formula	space group	system	experiment	method	result
(001)-oriented Ir₂RhNi₂ surface	Immm, no. 71	-	-	r2SCAN meta-GGA	surface energy 2.51 J/m2
SnRu₃Sc₄	Im-3m, no. 229	-	-	DFT (PBEsol)	density 7.28 g/cm³; energy above competing phases 88 meV/atom; states at Fermi level 0.54 per eV per atom
wurtzite GeSi	P6₃mc, no. 186	-	Si0.5Ge0.5 (alloy, amorphous): optical gap 1.43 eV (film, hydrogenated a-Si,Ge:H, about 50 at.% Ge, magnetron sputtered, Tauc plot)	r2SCAN+rVV10	theoretical band gap 0.62 eV
Al₇Ga₃Se₁₅	Cc, no. 9	-	-	r2SCAN meta-GGA	theoretical band gap 2.03 eV
Li₂GeS₃ (lithium metathiogermanate)	P6₁, no. 169	-	-	r2SCAN meta-GGA	energy of formation -1.03 eV/atom
Al₄P₆S₁₈	C2, no. 5	-	-	HSE06+D3	theoretical band gap 3.16 eV
NaC5AsO	R3m	-	-	a fit to the RPA's screening (on r2SCAN's bands)	inverse range of the screening 1.10 Å⁻¹
CdGa2GeAs4	I-42m	temperature: 300	-	r2SCAN meta-GGA	lattice thermal conductivity along c at 300 K by the Boltzmann equation in r2SCAN 12.70 W/(m K)